Computed values

Crystal  System  Method  Remark  Result
β-Si3N4(0001) with 6.0 NH2 and 6.0 NH per nm²  etch step (*N)SiF3 + FNO(g) → *N(NO) + SiF4(g) (FNO breaking the last Si-N back bond; once the site has reacted with 2 HF), 1.50 nm² cell  HSE06-D3(BJ)//r2SCAN+rVV10 with a ωB97M-V cluster correction  r2SCAN+rVV10 missed its lab check on barriers; a lower path may exist  activation energy E_a with respect to the adsorbed reactant state 0.53 eV; transition-state energy relative to the separated reactants 0.18 eV; backward barrier from a reaction intermediate 1.74 eV
W(110) + 3.5 Br nm⁻² (terrace)  etch step *WBr4 + *Br → WBr5(g) (the W is an adatom, and takes Br from the terrace), 1.13 nm² cell  r2SCAN+rVV10  not checked against measurements; a higher saddle may lie on the way; a structure isn't fully relaxed; other bonds change too; the saddle may be that of another motion  energy barrier 1.12 eV; transition-state energy relative to the adsorbed products 0.33 eV
H-covered 4H-SiC(11-20)  reaction SiH2Cl2(g) + H* → SiH2Cl* + HCl(g) (exchange with a surface group; the molecule's Si atom gives one of its own H atoms to the leaving group, and takes the surface's) at a surface Si atom, 1.07 nm² cell  RPBE//r2SCAN+rVV10  not checked against measurements; a lower path may exist  reaction barrier with respect to the adsorbed initial state 2.84 eV; transition-state energy relative to the separated reactants 3.00 eV; reverse energy barrier from the product state before desorption 1.74 eV; overall activation energy (maximum energy increase from any state to any later state, including desorption) 3.00 eV
otherwise adsorbate-free InP(110) surface  reaction CH3* → CH2* + H* (decomposition of an adsorbed fragment; the group's H moves to a surface P atom that is three or more bonds from its site, and its C atom bonds to a surface In atom that is two bonds from its site) at two bonded surface atoms (In-CH3 and P-H), 1.47 nm² cell  RPBE//r2SCAN+rVV10  r2SCAN+rVV10 missed its lab check on barriers  activation energy E_a 2.88 eV; activation energy for the back reaction 0.92 eV
amorphous SrTiO₃ network  reaction Ti-O + H2 → Ti-H + H-O of one molecule with one Ti-O bond, at one 1.84 Å bond picked for a low product, with the attacked Ti bonded to 5 O, and the leaving O to 1 Ti and 4 Sr at angles of 89°, 95°, 105° and 159° to the bond  rev-vdW-DF2 on r2SCAN+rVV10 geometries  barely checked against measurements; a learned potential made the glass; other bonds change too; probably about 0.2 eV too low, to judge by coupled cluster on molecules; the search is unsure in glasses with a metal; reducing the cations instead may be far more favourable; includes the molecule's move from another atom, where it may react more easily; the attacked bond doesn't fully break  barrier to reaction from the molecule's energetically most favourable state beside the bond 0.92 eV
otherwise adsorbate-free AlN(101̄0) surface  reaction H2(g) + C2H5* → H* + C2H6(g) (exchange with a surface group; the molecule's H atom bonds to the surface group's C atom, and the rest of the molecule stays on the surface) at a surface Al atom, a neighbouring N bears H, 1.23 nm² cell  HSE06-D3(BJ)//r2SCAN+rVV10  not checked against measurements  energy barrier measured from the adsorbed state 0.93 eV; transition-state energy relative to the separated reactants 0.60 eV; energy barrier of the reverse surface reaction, from adsorbed products 1.22 eV
hydrogen-passivated silicon (110) surface outside the reaction site  reaction SiHCl3(g) → SiCl3* + H* (dissociative adsorption) at two top atoms that face each other across a trough (bare Si and bare Si), 1.25 nm² cell  rev-vdW-DF2//r2SCAN+rVV10  r2SCAN+rVV10 missed its lab check on barriers  energy barrier measured from the adsorbed state 0.11 eV; transition-state energy relative to the separated reactants -0.19 eV; activation energy for the back reaction 2.14 eV; overall energy barrier (largest rise from any state to a later one) 0.11 eV
In₀.₅Ga₀.₅As(110) (clean surface)  etch step (*AsH)(*Cl)GaCl2 → the surface without it + GaCl3(g) (GaCl3 leaving; once the site has reacted with 3 HCl), 1.46 nm² cell  HSE06-D3(BJ)//r2SCAN+rVV10  not checked against measurements; no saddle was found; the alloy is an ordered stand-in  reaction barrier 1.79 eV
α-cristobalite SiO₂(101) with a single-silanol density of 4.9 nm⁻²  reaction O-H* + ZrBr4 → O-ZrBr3* + HBr (first ligand exchange), 1.63 nm² cell  r2SCAN+rVV10  this method missed its lab check on barriers  reaction barrier with respect to the adsorbed initial state 0.75 eV; transition-state energy relative to the separated reactants -0.36 eV; reverse reaction barrier, measured from an intermediate 0.62 eV; overall activation energy (maximum energy increase from any state to any later state, including desorption) 0.75 eV
amorphous Ta3N5  reaction Ta-N + NH3 → Ta-NH2 + H-N of one molecule with one Ta-N bond, at the bond with the lowest transition state found  rev-vdW-DF2 on r2SCAN+rVV10 geometries  barely checked against measurements; a learned potential made the glass; probably about 0.2 eV too low, to judge by coupled cluster on molecules; the search is unsure in glasses with a metal; the molecule may have easier ways to react; the attacked bond doesn't fully break; includes the molecule's move from another atom, where it may react more easily  barrier to reaction from the molecule's energetically most favourable state beside the bond 0.54 eV
slab of Ge(111) whose top-layer atoms are each capped with one H  etch step (*Ge)GeF3 + HF(g) + H2O(g) → *GeH + GeF4(g) + H2O(g) (HF breaking the last Ge-Ge back bond, with H2O as the proton's relay; once the site has reacted with 2 HF), 1.25 nm² cell  HSE06-D3(BJ)//r2SCAN+rVV10  r2SCAN+rVV10 missed its lab check on barriers; a barrierless path may exist; a lower path may exist; other bonds change too  activation energy E_a with respect to the adsorbed reactant state 2.21 eV; transition-state energy relative to the separated reactants 1.35 eV
otherwise clean InN(10-10)  reaction CH3* → CH2* + H* (decomposition of an adsorbed fragment; the group's H moves to a surface N atom that is three or more bonds from its site, and its C atom bonds to a surface In atom that is two bonds from its site) at two bonded surface atoms (In-CH3 and N-H), 1.61 nm² cell  r2SCAN+rVV10  this method missed its lab check on barriers; its electronic state is in doubt; the path was followed in a higher electronic state  activation energy E_a 1.27 eV; activation energy for the back reaction 1.10 eV
β-ZrF₄ (1̄11) surface  ligand transfer F* + SiCl3(CH3) → Cl* + SiFCl2(CH3), which hands Cl to a top Zr atom (originally bonded to 6 F), 1.80 nm² cell  HSE06-D3(BJ)//r2SCAN+rVV10  r2SCAN+rVV10 missed its lab check on barriers  energy barrier from the adsorbed state 0.98 eV; transition-state energy relative to the separated reactants 0.34 eV; transition-state energy relative to the adsorbed products 1.23 eV; overall energy barrier, desorption included (largest energy rise from any state to any later state) 0.98 eV
otherwise clean GaN(101̄0) under +1.5% in-plane strain  reaction NH3(g) + CH3* → NH2* + CH4(g) (exchange with a surface group; the molecule's H atom bonds to the surface group's C atom, and the rest of the molecule stays on the surface) at a surface Ga atom, a neighbouring N bears H, 1.35 nm² cell  r2SCAN+rVV10  not checked against measurements  energy barrier measured from the adsorbed state 1.59 eV; transition-state energy relative to the separated reactants -0.05 eV; energy barrier of the reverse surface reaction, from adsorbed products 0.23 eV
fluorinated In₂O₃(111) surface of the bixbyite phase at a F coverage of 3.4 nm⁻²  ligand transfer F* + Hacac → acac* + HF, which hands acac to a top In atom (originally bonded to 3 O and 3 F), 1.78 nm² cell  RPBE//r2SCAN+rVV10  r2SCAN+rVV10 missed its lab check on barriers; a barrierless path may exist; no saddle was found; the barrier may be largely the molecule's release from another site; the ligand ends on another atom; the reagent may bind far more strongly at the surface's O  energy barrier from the adsorbed state 0.33 eV
fluorinated monoclinic ZrO2(-111), with 18.0 F per nm²  ligand transfer F* + AlCl2(CH3) → Cl* + AlFCl(CH3), which hands Cl to a top Zr atom (originally bonded to 5 F and 3 O), 1.33 nm² cell  rev-vdW-DF2//r2SCAN+rVV10  r2SCAN+rVV10 missed its lab check on barriers; a higher saddle may lie on the way; the barrier may be largely the molecule's release from another site; the starting site has a lower form; the surface is metastable, as it has a lower form  energy barrier from the adsorbed state 0.46 eV; transition-state energy relative to the separated reactants -0.68 eV; transition-state energy relative to the adsorbed products 0.44 eV